Calculated properties

Crystal; Symmetry; Case; Functional; Remark; Substitution energy [eV]
Ta₃Ru₄Al intermetallic; P4/mmm; Ge replacing Al, 1 in 4; r²SCAN+SOC; doubtful: it includes the strain energy of another functional's geometry; 1.43
Co₃N (cobalt nitride); P6₃22; C replacing N, 1 in 6; DFT (r2SCAN); doubtful; 0.19
Hf₂Cr₃Al intermetallic; R3̄m; Zn replacing Al, 1 in 4; r²SCAN+SOC; -; 0.69
Ni₄AuS₈ (nickel gold sulfide); F4̄3m; Fe replacing Au, 1 in 4; hybrid DFT (HSE06); -; -0.09